Computed values

Within r²SCAN, Y5ZrN6 in C2/m is found to have an electronic density of states at the Fermi level N(EF) of 0.13 per eV per atom.
Within r²SCAN, Y4ON3 in Pm-3m is found to have an electronic density of states at the Fermi level N(EF) of 0.15 per eV per atom.
La5Ag in Cm was studied in r²SCAN, where its electronic density of states at the Fermi level N(EF) equals 1.11 per eV per atom.
Within r²SCAN, Mg8Pd2Al in C2/m is found to have an electronic density of states at the Fermi level N(EF) of 0.33 per eV per atom.